{"compound": "TiTa₂Nb₅", "space_group": "I4/mmm", "system": "Zr at the Ti position, substituted fraction x = 1/4", "method": "OFR2", "electronic density of states near the Fermi level (within about 0.4 eV) [states/eV per atom]": 1.522}
{"compound": "Sc₂HfN₃", "space_group": "P-3m1", "system": "neutral vacancy on the Sc sublattice, 24-atom supercell", "method": "r²SCAN", "electronic density of states near the Fermi level (within about 0.4 eV) [states/eV per atom]": 0.102}
{"compound": "Pd₃Sb₂S₂", "space_group": "I2₁3", "system": "neutral B in an interstitial position, 28-atom supercell", "method": "MS1", "remark": "doubtful: the cells may differ in a second way, such as a distortion that only some of them made, so their differences needn't come from the stated change", "electronic density of states near the Fermi level (within about 0.4 eV) [states/eV per atom]": 0.326}
{"compound": "CoPd3Ni4", "space_group": "C2/m", "system": "Fe substituting for Co, 1 in 4", "method": "GGA-PBEsol", "electronic density of states near the Fermi level (within about 0.4 eV) [states/eV per atom]": 1.291, "degree of spin polarisation around EF [%]": -60.33, "cell spin magnetic moment [Bohr magnetons]": 23.11, "maximum atom-resolved spin moment [Bohr magnetons]": 3.005}
{"compound": "CuAl2O4", "space_group": "I41/amd", "method": "MS0", "electronic density of states near the Fermi level (within about 0.4 eV) [states/eV per atom]": 0.423, "degree of spin polarisation around EF [%]": -98.61, "maximum atom-resolved spin moment [Bohr magnetons]": 0.688}
{"compound": "Ba2Ga3Si", "space_group": "Fmmm", "system": "Al substituting for Si, 1 in 4", "method": "vdW-DF3-opt1", "electronic density of states near the Fermi level (within about 0.4 eV) [states/eV per atom]": 0.555}
{"compound": "Au₂Si", "space_group": "Fm-3m", "system": "As at the Si position, substituted fraction x = 1/16", "method": "GGA-PBEsol", "electronic density of states near the Fermi level (within about 0.4 eV) [states/eV per atom]": 0.377}
{"compound": "Ta₁₅Nb", "space_group": "Cmmm", "system": "Ti at the Ta position (site 2 of 7), substituted fraction x = 1/45", "method": "HSE", "electronic density of states near the Fermi level (within about 0.4 eV) [states/eV per atom]": 1.093}
{"compound": "L12 MnPt₃", "method": "SOGGA", "electronic density of states near the Fermi level (within about 0.4 eV) [states/eV per atom]": 0.843, "degree of spin polarisation around EF [%]": 39.94, "maximum atom-resolved spin moment [Bohr magnetons]": 3.681, "experiment": "ordered moment = 3.6 μB (Cu3Au type, for Mn, 77 K, atomically ordered)"}
{"compound": "MgHf₂Pd₉", "space_group": "P4/mmm", "system": "neutral antisite Mg on the Hf sublattice, 24-atom supercell", "method": "r²SCAN+SOC", "electronic density of states near the Fermi level (within about 0.4 eV) [states/eV per atom]": 0.647}
{"compound": "YAuGa6", "space_group": "P4/mmm", "system": "Pd substituting for Au, 1 in 4", "method": "HSE", "electronic density of states near the Fermi level (within about 0.4 eV) [states/eV per atom]": 0.238}
{"compound": "CaPd₂Au₄", "space_group": "I4/mmm", "method": "r²SCAN", "electronic density of states near the Fermi level (within about 0.4 eV) [states/eV per atom]": 0.344, "polycrystalline shear modulus in the Voigt-Reuss-Hill approximation [GPa]": 35.14, "E_VRH [GPa]": 96.34, "C11 [GPa]": 163.3, "C12 [GPa]": 122.4, "C13 [GPa]": 86.93}
{"compound": "Sr₂Ir₄InGe₃", "space_group": "P-4m2", "method": "r²SCAN+SOC", "electronic density of states near the Fermi level (within about 0.4 eV) [states/eV per atom]": 0.424}
{"compound": "Nb₅Pt₃O", "space_group": "P6₃/mcm", "method": "r²SCAN", "electronic density of states near the Fermi level (within about 0.4 eV) [states/eV per atom]": 0.696}
{"compound": "Mo₃ReS₆Te₂", "space_group": "Pmm2", "system": "neutral vacancy on the S sublattice (site 3 of 3), 24-atom supercell", "method": "GAM", "electronic density of states near the Fermi level (within about 0.4 eV) [states/eV per atom]": 0.351}
{"compound": "Ni₂Si", "space_group": "I4/mmm", "method": "HSEsol", "electronic density of states near the Fermi level (within about 0.4 eV) [states/eV per atom]": 0.393}